DFT results

Task: estimate the a mean-field microkinetic model on RPBE//rev-vdW-DF2 (worse than guessing on published processes) result for thermal Ir ALD on Ir(111) with CpIr(butadiene) as the precursor and CH<sub>3</sub>OH as the co-reactant (doses: 10 Pa for 2 s then 100 Pa for 10 s, with 5 s purges) (remark: this model missed its lab check; the model has no sink for the precursor's carbon, so any that stays limits growth; no growth of Ir; that may be false, as this functional puts deposition too far uphill).
Answer: net Ir GPC at 100 °C 0.00 atoms/nm², net Ir GPC at 200 °C 0.00 atoms/nm², net Ir GPC at 300 °C 0.00 atoms/nm² and net Ir GPC at 400 °C 0.00 atoms/nm²

Q: What does a mean-field microkinetic model on rev-vdW-DF2 (worse than guessing on published processes) give for the CpIr(CO)2/SiH<sub>3</sub>CH<sub>3</sub> thermal ALD process for IrSi on Si-terminated IrSi(011) (b < a < c) (doses: 10 Pa for 2 s then 100 Pa for 10 s, with 5 s purges) (remark: this model missed its lab check; growth from the precursor alone may be false; the precursor already loosens a ligand as it lands; the model has no sink for the precursor's carbon, so any that stays limits growth; no growth of IrSi, with solid C favoured; that may be false, as this functional puts deposition too far uphill; not yet steady)?
A: The net Ir GPC at 200 °C is 0.0054 atoms/nm² and the net Si GPC at 200 °C is 0.00 atoms/nm².